With DFT (PBEsol), we obtain for Mg4SeTe4Zn [I-4m2] an electron effective mass of 0.16 m0.
With PET-MAD-S 1.6 (machine-learned potential), we obtain for Cs3PO2S2 [Imm2] an average volume per atom of 30.3 Å3/atom.
Calculations on the potassium rhodium oxide K3RhO4 [I4/mmm] with HSE06 hybrid DFT (remark: doubtful: it includes the strain energy of another functional's geometry) yield a formation energy from the elements of -1.05 eV per atom.
Calculations on the hafnium zirconium vanadium oxide HfZr3VO10 [R3m] with SevenNet-0 (machine-learned potential) yield a single-crystal elastic constant C44 of 127.6 GPa, an isotropic Poisson ratio (VRH) of 0.328, a longitudinal sound speed in the polycrystalline material of 7.078 km/s, a polycrystalline transverse sound velocity of 3.579 km/s and a ΘD (elastic) of 539.4 K.